Calculated properties

Task: estimate the PBEsol on HSE06 geometries result for Fe on Ga's site in wurtzite GaN [P63mc] (charge 0, spin 5/2, about C3v symmetry, nucleus: N with 3 Ga at 1.95 Å and 1 Fe at 1.97 Å, 1.97 Å from the atom with the most spin).
Answer: a_iso(¹⁴N) 4.51 MHz, axial part b of the ¹⁴N hyperfine interaction (A∥ = a_iso + 2b) 0.92 MHz, ¹⁴N quadrupole coupling constant e²qQ/h -0.73 MHz and Voronoi spin population of the atom 0.200 electrons

Task: estimate the r2SCAN meta-GGA result for interstitial H near the interface of SiO2 on the polar faces of 4H-SiC (2.4 Å into the 4H-SiC from interface 2, the C face, (000-1), of 4H-SiC against SiO2, bonded to 1 C + 1 Si at charge +1, bonded to 1 C at charge -1, Fermi level at the VBM of 4H-SiC, against H2 molecules) (remark: one site in one model; not checked against measurements).
Answer: ΔEf, charge state +1 0.41 eV, ΔEf, charge state 0 0.28 eV and ΔEf, charge state -1 1.99 eV